First-principles data

| Formula | Symmetry | Functional | Result |
|---|---|---|---|
| tetragonal LaMg₂InGa | I4mm, tetragonal | r2SCAN | average Bader volume per La atom 26.3 Å3; average Bader volume per Mg atom 8.3 Å3; average Bader volume per In atom 43.0 Å3; average Bader volume per Ga atom 37.9 Å3 |
| Na2LiP | P63/mmc | r2SCAN | average Bader volume per Na atom 10.4 Å3; average Bader volume per Li atom 4.3 Å3; average Bader volume per P atom 54.8 Å3 |